1. aqueous [Si(C$_2$H$_2$O$_3$)(OH)$_2$(H$_2$O)] complex, trigonal bipyramidal, singlet, ligand bound by 1 alcohol O and 1 carboxyl O; ligand, in any protonation state: glycolate: B3LYP-D4/C-PCM with no outer waters bond length from Si to the ligand's alcohol O 1.668 Å, bond length from Si to the ligand's carboxyl O 1.784 Å, bond length from Si to hydroxide 1.647 Å, bond length from Si to water 1.959 Å
2. Ag on the Ni site at the Σ3 (112)[1-10] symmetric tilt grain boundary of CsCl-type NiAl, solute coverage 1.24 atoms/nm²: PBEsol + Landauer transport (remark: the same calculation in r2SCAN missed its lab check on pure metals' clean boundaries; may not be converged) specific resistance added to the clean boundary's 0.004 fΩ m², specific resistance 0.284 fΩ m², mean electron reflection probability 23.0 %, Landauer conductance per area 0.8093 ×10¹⁵ S/m²
3. a-InGaZnO$_4$ (low density, 5.24 g/cc), O atom (bonded to 1 In, 1 Ga and 1 Zn; 3.49 Å from the defect) at an O vacancy holding one H (charge +1; as H on metal; the missing O was bonded to 1 In and 2 Zn; nearest metals Zn at 1.8 Å, In at 2.2 Å, Zn at 2.9 Å, Ga at 3.1 Å and Ga at 3.2 Å): r2SCAN (remark: such values missed their lab check; a learned potential made the glass) quadrupole coupling C_Q of ¹⁷O 4.74 MHz, field-gradient asymmetry η 0.59
4. gas-phase EI fragmentation AlCl(NCO) + e⁻ → [Al(NCO)]⁺ + Cl + 2e⁻: PBE0-D3(BJ)//ωB97X-D3(BJ) (remark: not checked against measurements) thermochemical threshold energy at 0 K 12.19 eV
5. bare ruthenium(0001), reaction AlEt3 → AlEt2* + Et* (AlEt3 = triethylaluminium) at a full inhibitor layer of (dimethylamino)trimethylsilane (bound by SiMe3(NMe2) → SiC5H14N* + ½ H2; 1.9 per nm²), 1.57 nm² supercell: rev-vdW-DF2//r2SCAN+rVV10 (remark: not checked against measurements; the inhibitors move aside, over an unknown barrier) reaction energy (from the separated reactants to the adsorbed products) -1.06 eV
6. isolated slab with 8 metal-atom layers built from bulk ferroelectric Pca21 ZrO$_2$ in the (101) orientation, polar axis ∥ c, double-sided HF adsorption at 3 per 37 Å² per face: r2SCAN+rVV10 (remark: not checked against measurements; includes the effect of the field from its faces' net charge; it may have no barrier to the lower form; only metastable) excess energy per surface area (mean of both faces, relative to the crystal and free HF at 0 K) -0.610 J/m², energy relative to the bulk monoclinic (P21/c) phase and free HF at 0 K -141.6 meV per cation, energy change from the bare film (per HF taken up, negative if favorable) -2.124 eV, energy above the lowest structure found for this film 104 meV per cation
7. a (001) superlattice of rutile TiO2 and SiO2, 2 and 1 cation planes in turn, stress-free, space group P21/c, the ideal rutile cell's axes a ≤ b: PBEsol (remark: the same calculation in r2SCAN+rVV10 missed its lab check; undoped rutile TiO2 comes out much too soft) soft-mode frequency along a 168 cm-1, soft-mode frequency along b 171 cm-1, soft-mode frequency along c 259 cm-1, soft-mode share of the ionic permittivity along a 0.46, soft-mode share of the ionic permittivity along b 0.34, soft-mode share of the ionic permittivity along c 0.87
8. In,Ta-codoped polar orthorhombic Hf$_{0.5}$Zr$_{0.5}$O$_2$ (Pca2₁) with 6.25% In and 6.25% Ta on the cation sites, cell and ions relaxed to zero stress, single Hf$_{14}$Zr$_{14}$In$_2$Ta$_2$O$_{64}$ SQS cell, single-domain state, 1 along the long axis, 3 along P measured from the fluorite phase: r2SCAN (remark: not checked against measurements) elastic constant C44 89 GPa, elastic constant C55 83 GPa, elastic constant C66 124 GPa